Ta$_{5}$NbC$_{6}$ (tantalum niobium carbide) [P$\bar{3}$m1], Hf$_{Nb}$ center, 1 in 4 by DFT (PBEsol) => density of states within about 0.4 eV of the Fermi level 0.301 states/eV per atom
Ge5Se6 [C2/m] by DFT (PBEsol) => density of states within about 0.4 eV of the Fermi level 0.412 states/eV per atom